Calculated properties

- amorphous SiO2/HfO2 with a mixed-oxide dipole layer (75% B, 25% Ba): r2SCAN (remark: a learned potential made the glass) gate threshold voltage shift -0.662 V, increase in total thickness (Δd) 2.47 angstrom, energy relative to the crystalline oxide, normalised per cation -0.534 eV
- amorphous SiO2/HfO2 with a mixed-oxide dipole layer (75% Mo, 25% Ga): r2SCAN (remark: a learned potential made the glass) gate threshold voltage shift -0.128 V, increase in total thickness (Δd) 3.91 angstrom, energy relative to the crystalline oxide, normalised per cation -0.062 eV
- amorphous SiO2/HfO2 with a mixed-oxide dipole layer (75% Gd, 25% P): r2SCAN (remark: a learned potential made the glass) gate threshold voltage shift -0.427 V, increase in total thickness (Δd) 2.97 angstrom, energy relative to the crystalline oxide, normalised per cation -0.466 eV
- amorphous SiO2/HfO2 with a mixed-oxide dipole layer (75% Ba, 25% P): r2SCAN (remark: a learned potential made the glass) gate threshold voltage shift -1.17 V, increase in total thickness (Δd) 3.25 angstrom, energy relative to the crystalline oxide, normalised per cation -1.67 eV
- amorphous SiO2/HfO2 with a mixed-oxide dipole layer (50% Ga, 50% Te): r2SCAN (remark: a learned potential made the glass) gate threshold voltage shift -0.413 V, increase in total thickness (Δd) 2.85 angstrom, energy relative to the crystalline oxide, normalised per cation -0.066 eV
- amorphous SiO2/HfO2 with a mixed-oxide dipole layer (50% Ho, 50% Zr): r2SCAN (remark: a learned potential made the glass) gate threshold voltage shift -0.302 V, increase in total thickness (Δd) 2.59 angstrom, energy relative to the crystalline oxide, normalised per cation 0.209 eV
- amorphous SiO2/HfO2 with a mixed-oxide dipole layer (75% Li, 25% Ba): r2SCAN (remark: a learned potential made the glass) gate threshold voltage shift -1.08 V, increase in total thickness (Δd) 1.47 angstrom, energy relative to the crystalline oxide, normalised per cation -0.984 eV
- amorphous SiO2/HfO2 with a mixed-oxide dipole layer (75% Ta, 25% Ce): r2SCAN (remark: a learned potential made the glass) gate threshold voltage shift -0.377 V, increase in total thickness (Δd) 3.25 angstrom, energy relative to the crystalline oxide, normalised per cation 0.268 eV
- amorphous SiO2/HfO2 with a mixed-oxide dipole layer (75% Sn, 25% Ce): r2SCAN (remark: a learned potential made the glass) gate threshold voltage shift -0.170 V, increase in total thickness (Δd) 2.84 angstrom, energy relative to the crystalline oxide, normalised per cation 0.749 eV
- amorphous SiO2/HfO2 with a mixed-oxide dipole layer (50% Pr, 50% Sc): r2SCAN (remark: a learned potential made the glass) gate threshold voltage shift -0.408 V, increase in total thickness (Δd) 2.50 angstrom, energy relative to the crystalline oxide, normalised per cation -0.144 eV
- amorphous SiO2/HfO2 with a mixed-oxide dipole layer (50% B, 50% La): r2SCAN (remark: a learned potential made the glass) gate threshold voltage shift -0.439 V, increase in total thickness (Δd) 2.54 angstrom, energy relative to the crystalline oxide, normalised per cation -0.340 eV
- amorphous SiO2/HfO2 with a mixed-oxide dipole layer (75% Gd, 25% Mg): r2SCAN (remark: a learned potential made the glass) gate threshold voltage shift -0.456 V, increase in total thickness (Δd) 2.35 angstrom, energy relative to the crystalline oxide, normalised per cation -0.079 eV
- amorphous SiO2/HfO2 with a mixed-oxide dipole layer (50% Rb, 50% Y): r2SCAN (remark: a learned potential made the glass) gate threshold voltage shift -1.33 V, increase in total thickness (Δd) 2.72 angstrom, energy relative to the crystalline oxide, normalised per cation -0.952 eV
- amorphous SiO2/HfO2 with a mixed-oxide dipole layer (50% Nd, 50% Rb): r2SCAN (remark: a learned potential made the glass) gate threshold voltage shift -1.46 V, increase in total thickness (Δd) 2.77 angstrom, energy relative to the crystalline oxide, normalised per cation -1.14 eV
- amorphous SiO2/HfO2 with a mixed-oxide dipole layer (75% Th, 25% Ta): r2SCAN (remark: a learned potential made the glass) gate threshold voltage shift -0.427 V, increase in total thickness (Δd) 3.22 angstrom, energy relative to the crystalline oxide, normalised per cation 0.467 eV
- amorphous SiO2–HfO2 dielectric stack incorporating an interlayer of rubidium oxide: r2SCAN (remark: a learned potential made the glass) gate threshold voltage shift -2.17 V, increase in total thickness (Δd) 2.87 angstrom, energy relative to the crystalline oxide, normalised per cation -1.72 eV
- amorphous SiO2/HfO2 with a mixed-oxide dipole layer (75% U, 25% B): r2SCAN (remark: a learned potential made the glass) gate threshold voltage shift -0.336 V, increase in total thickness (Δd) 3.64 angstrom, energy relative to the crystalline oxide, normalised per cation 0.302 eV
- amorphous SiO2/HfO2 with a mixed-oxide dipole layer (50% Ga, 50% Mg): r2SCAN (remark: a learned potential made the glass) gate threshold voltage shift -0.133 V, increase in total thickness (Δd) 1.79 angstrom, energy relative to the crystalline oxide, normalised per cation 0.194 eV
- amorphous SiO2/HfO2 with a mixed-oxide dipole layer (50% Al, 50% Na): r2SCAN (remark: a learned potential made the glass) gate threshold voltage shift -0.811 V, increase in total thickness (Δd) 1.76 angstrom, energy relative to the crystalline oxide, normalised per cation -0.556 eV
- amorphous SiO2/HfO2 with a mixed-oxide dipole layer (50% Dy, 50% Zr): r2SCAN (remark: a learned potential made the glass) gate threshold voltage shift -0.228 V, increase in total thickness (Δd) 2.59 angstrom, energy relative to the crystalline oxide, normalised per cation 0.190 eV
- amorphous SiO2/HfO2 with an oxide layer of 50% Ca and 50% Gd: r2SCAN (remark: a learned potential made the glass) gate threshold voltage shift -0.681 V, increase in total thickness (Δd) 2.32 angstrom, energy relative to the crystalline oxide, normalised per cation -0.410 eV
- amorphous SiO2–HfO2 dielectric stack incorporating an interlayer of gadolinium oxide: r2SCAN (remark: a learned potential made the glass) gate threshold voltage shift -0.396 V, increase in total thickness (Δd) 2.65 angstrom, energy relative to the crystalline oxide, normalised per cation -0.181 eV